DFT results

With r²SCAN+rVV10, from the optical spectrum, we obtain for LaCuSb2 (space group P4/nmm) (wavelength: 633, thickness: 10) a plasma energy of the free electrons of 4.67 eV.
Calculations on Ni2P (space group Fm-3m, #225) with r²SCAN, from the optical spectrum yield a plasma energy of the free electrons of 6.79 eV.
With r²SCAN, from the optical spectrum, we obtain for Y3Mg3Pt4Au2 (space group P-3m1, #164) a plasma energy of the free electrons of 6.18 eV.
With r²SCAN, from the optical spectrum, we obtain for Mg2CdIn (space group I4/mmm, #139) a plasma energy of the free electrons of 8.88 eV.
With r²SCAN+rVV10, from the optical spectrum, we obtain for NbMo2Si6 (space group Fmmm, #69) a plasma energy of the free electrons of 3.41 eV.
With r²SCAN+rVV10, from the optical spectrum, we obtain for Mg2BC (space group P63/mmc, #194) a plasma energy of the free electrons of 7.42 eV.
With r²SCAN, from the optical spectrum, we obtain for PaWBeB (space group P212121) (wavelength: 633, thickness: 10) a plasma energy of the free electrons of 2.09 eV.
With r²SCAN+rVV10, from the optical spectrum, we obtain for NaNb2S4 (space group Pmm2) a plasma energy of the free electrons of 2.07 eV.